DFT results

formula & space group & system & method & remark & result \\
\hline
delta′-SrSiO3 & - & phosphorus dopant on a silicon site, 4e site (0.45, 0.65, 0.12) & r2SCAN with HSE06 band edges & - & transition level ε(+/-) measured from the VBM 4.76 eV; transition level ε(+/-) measured down from the CBM 1.75 eV \\
wurtzite CdSe & - & yttrium dopant on a cadmium site & DD-RSH-CAM & - & transition level ε(+/0) measured from the VBM 2.09 eV; donor ionization energy (+/0) 0.02 eV \\
rock-salt CaO & Fm-3m & Y on Ca's site & DFT-HSE06 & further charges may be stable & transition level ε(+/0) measured from the VBM 5.27 eV; donor ionization energy (+/0) 0.04 eV \\
BaCa2C2O6F2 & #63 & chlorine dopant on an oxygen site, 8g site at (0.14, 0.63, 0.25) & DFT-HSE06 & - & transition level ε(+/-) measured from the VBM 3.28 eV; transition level ε(+/-) measured down from the CBM 3.49 eV \\